compound; symmetry; theory; result
ZrHfThN4; Cmc2_1; DFT-r2SCAN; magnetic moment 0.0 μB/atom
Sm5NiBi2; Pbam; DFT-r2SCAN; "ρ 8.73 g cm⁻³; decomposition energy (negative if stable) -4 meV/atom; Fermi-level density of states 0.80 per eV per atom"
(100)-oriented RuTcV6 surface; I4/mmm; DFT-r2SCAN; surface energy γ 3.1 J m⁻²
RbB5C7N4; P3m1; DFT-HSE06; "theoretical minimum direct band gap 0.94 eV; theoretical band gap with SOC 0.60 eV"